crystal  space group  method  result
Sr2LaRuO6  No. 14  r²SCAN  avg. Bader vol. (Sr) 16.9 Å^3; avg. Bader vol. (La) 17.9 Å^3; avg. Bader vol. (Ru) 9.9 Å^3; avg. Bader vol. (O) 14.2 Å^3
triclinic Ag$_{2}$HgSn$_{2}$Br$_{6}$  P$\bar{1}$, #2  r²SCAN+rVV10  avg. Bader vol. (Ag) 20.4 Å^3; avg. Bader vol. (Hg) 32.0 Å^3; avg. Bader vol. (Sn) 24.2 Å^3; avg. Bader vol. (Br) 32.9 Å^3